Simulation summary

C20H26Cl6N6O4Pu in P-1, No. 2
functional: r2SCAN+rVV10
N 2p orbital occupancy per atom: 3.2
N 2p-band center vs. VBM (occupied states): -6.80 eV
H 1s orbital occupancy per atom: 0.5
H 1s-band center vs. VBM (occupied states): -7.23 eV
Pu 6d orbital occupancy per atom: 1.7
Pu 6d-band center vs. VBM (occupied states): -4.09 eV

In2Ti6Si in P-62m, No. 189
functional: DFT-r2SCAN
Ti–Si nearest-neighbor distance: 2.52 Å
Ti–In nearest-neighbor distance: 2.87 Å

Ti4BaTe8 in R-3m, No. 166
functional: DFT-HSE06
maximum absolute site-projected moment within Ti spheres: 0.83 μB

UPa2Rb3N6 in C2/m, No. 12
functional: r2SCAN shifted to the HSE06 gap
index of refraction at 589 nm for light polarized perpendicular to the ab-plane: 2.15
RI at 589 nm (along a): 2.49
refractive index at 589 nm for light polarized along b: 2.49